DFT results

- Si$_{0.5}$Ge$_{0.5}$(100)-(2×1):Cl with one Cl per dimer atom, surface Ge atom (bonded to 3 Si, and to C of the adsorbate; 2.0 Å below the adsorbate-free surface's top heavy atom) beside reacted GaMe3 (split into C2H6ClGa (with Cl from the slab, on Cl) and CH3 (on Ge)), areal coverage of 0.82 per square nanometer: r2SCAN+rVV10 (remark: one random arrangement of the alloy; other products may be lower) shortest Ge–Si bond length 2.40 angstrom, longest Ge–Si bond 2.45 angstrom, r(Ge_surf–C_ads) 1.96 angstrom